{"compound": "Hf2Te3", "space_group": "P2_1/m, monoclinic", "system": "(0 1 0) face, 9.7 Å thick layer", "method": "SG4", "remark": "doubtful: it includes the strain energy of another functional's geometry", "surface energy [J/m2]": 0.7}
{"compound": "AsBa4Br5", "space_group": "Immm, orthorhombic", "system": "(1 0 0) face, 7.3 Å thick layer", "method": "r²SCAN", "work function [eV]": 2.9}
{"compound": "O3PdTe", "space_group": "P2_1/m, monoclinic", "system": "2D slab, 2L", "method": "HSE", "ionization energy [eV]": 5.5}
{"compound": "cubic BaO3Sn", "space_group": "Pm-3m, cubic", "system": "neutral copper in an interstitial position, 40 atoms per supercell, pure elements as reference", "method": "PET-MAD-S 1.6 (machine-learned potential)", "formation energy [eV]": 3.4}
{"compound": "ordered In0.5Al0.5As0.375Sb0.625", "space_group": "Cm, monoclinic", "system": "neutral antimony-on-arsenic antisite defect (site 1 of 2), 32-atom host supercell", "method": "GGA-PBEsol", "theoretical widest gap near the Fermi level [eV]": 0.272, "theoretical gap between filled and empty levels [eV]": 0.272}
{"compound": "AuCa4Pt", "system": "film, in (001) orientation,, approximately 11 Å thick, indexed in the unit cell of the ordered structure", "method": "GGA-PBEsol", "work function [eV]": 3.0}
{"compound": "BeZn2STe2", "space_group": "P63mc", "method": "r2SCAN+rVV10+SOC", "theoretical band gap [eV]": 0.7}
{"compound": "Mg3ZnGa2P2N8", "space_group": "P1", "method": "GGA-PBEsol", "mean electron effective mass [m_e]": 0.31}
{"compound": "Al2CuPt3", "space_group": "P4/mmm, tetragonal", "method": "r2SCAN+SOC", "density of states within about 0.4 eV of the Fermi level [states/eV per atom]": 0.297}
{"compound": "C2SbSc4Sn", "space_group": "P-6m2, hexagonal", "system": "neutral antimony-site vacancy, 32 atoms per supercell, pure elements as reference", "method": "r²SCAN", "formation energy [eV]": 1.6}
{"compound": "rhombohedral CdO3Sn", "method": "DD-RSH-CAM", "theoretical widest gap near the Fermi level [eV]": 3.658, "theoretical gap between filled and empty levels [eV]": 3.658, "experiment": "band gap 3.07 eV (ilmenite)"}
{"compound": "AsCo3O8", "space_group": "R-3m, rhombohedral", "method": "WC", "density of states within about 0.4 eV of the Fermi level [states/eV per atom]": 0.707, "spin polarisation near the Fermi level [%]": -51.99, "largest spin moment on one atom [μB]": 0.471}
{"compound": "AlSiY", "space_group": "P-62m, hexagonal", "system": "(10-10) face, 6.0 Å thick layer", "method": "LDA", "remark": "doubtful: it includes the strain energy of another functional's geometry", "surface energy [J/m2]": 1.4}
{"compound": "SiY", "space_group": "Cmcm, orthorhombic", "method": "MACE-MPA-0 (machine-learned potential)", "volume [Å³/atom]": 22}
{"compound": "GeOsSc", "space_group": "P-62m, hexagonal", "system": "neutral hydrogen in an interstitial position, 27 atoms per supercell, pure elements as reference", "method": "r²SCAN", "formation energy [eV]": 0.3}
{"compound": "Ga3N2P", "space_group": "C2, monoclinic", "system": "(1 0 0) face, 15.2 Å thick layer", "method": "r²SCAN", "ionization energy [eV]": 5.8}
{"compound": "AlO3Y", "space_group": "Pmc2_1, orthorhombic", "method": "GGA-PBEsol", "theoretical band gap [eV]": 4.4}
{"compound": "As2BaCrCu", "space_group": "I-4m2, tetragonal", "system": "(1 0 0) face, 6.1 Å thick layer", "method": "GGA-PBEsol", "remark": "doubtful: the cells may differ in a second way, such as a distortion that only some of them made, so their differences needn't come from the stated change", "spin polarisation near the Fermi level [%]": 62.04}
{"compound": "Hg2NbF6", "space_group": "P-31m", "system": "(10-10) surface, 4.3 Å film", "method": "r²SCAN", "density of states within about 0.2 eV of the Fermi level [states/eV per atom]": 0.540}
{"compound": "Ca4Mg", "space_group": "I4/m, tetragonal", "system": "neutral magnesium-site vacancy, 25-atom simulation cell, Ca-rich chemical potentials", "method": "r2SCAN+D3(BJ)-ATM", "formation energy [eV]": 0.7}
{"compound": "AsFeMn", "space_group": "P-62m, hexagonal", "method": "LDA", "density of states within about 0.2 eV of the Fermi level [states/eV per atom]": 0.761, "spin polarisation near the Fermi level [%]": -63.02, "largest spin moment on one atom [μB]": 2.883, "experiment": "AsFeMn (tetragonal, P4/nmm): ordered moment 3.6 μB (for Mn, 290 K)"}
{"compound": "CS5Y5", "space_group": "P-1, triclinic", "system": "neutral yttrium-site vacancy (site 2 of 3), 33 atoms per supercell, pure elements as reference", "method": "LDA", "remark": "doubtful: it includes the strain energy of another functional's geometry", "formation energy [eV]": 4.6}
{"compound": "CdK2N12", "space_group": "C2/m, monoclinic", "system": "neutral oxygen in an interstitial position, 45-atom host supercell", "method": "vdW-DF2", "net spin moment of the cell [μB]": 2, "largest spin moment on one atom [μB]": 0.823}
{"compound": "half-Heusler RhSbTi", "space_group": "F-43m, cubic", "system": "(1 1 0) face, 4.3 Å thick layer", "method": "r2SCAN+D3(BJ)-ATM", "theoretical smallest direct gap [eV]": 0.604}
{"compound": "chalcopyrite As2CdSi", "system": "molybdenum at the cadmium position, 1 of 8 replaced", "method": "HSE", "theoretical gap between filled and empty levels [eV]": 1.007}
{"compound": "gray tin (Sn)", "method": "r²SCAN", "lattice constant a [Å]": 6.567, "density [g/cm³]": 5.569, "mean distance to the nearest neighbour [Å]": 2.844, "mean distance from Sn to its 4 nearest neighbours [Å]": 2.844, "experiment": "a = 6.46 Å (gray tin, diamond, 298 K), density 5.75 g/cm³ (gray tin)"}
{"compound": "ordered YIn0.75Ga0.25Al2", "space_group": "I4/mmm, tetragonal", "method": "r²SCAN", "volume [Å³/atom]": 20}
{"compound": "Sc2HfGa", "space_group": "P4/mmm", "method": "GGA-PBEsol", "bulk modulus [GPa]": 85}
{"compound": "GeO4V", "space_group": "I4_1md, tetragonal", "method": "SCAN", "largest spin moment on one atom [μB]": 1.016, "median energy of the optical transitions [eV]": 5.463}
{"compound": "Cu2GeHgS3Se", "space_group": "Cm, monoclinic", "system": "iodine at the selenium position, 1 of 4 replaced", "method": "r²SCAN", "lattice constant a [Å]": 7.955, "lattice constant b [Å]": 7.954, "lattice constant c [Å]": 6.650, "mean distance from the doped site to its 4 nearest neighbours [Å]": 2.809, "change in volume per atom [%]": 2.847}
{"compound": "CaGa8Ni4", "space_group": "C2/m, monoclinic", "method": "GGA-PBEsol", "density of states within about 0.4 eV of the Fermi level [states/eV per atom]": 0.366}
{"compound": "CuSbTi", "space_group": "I4/mmm, tetragonal", "method": "LDA", "theoretical band gap [eV]": 0.0}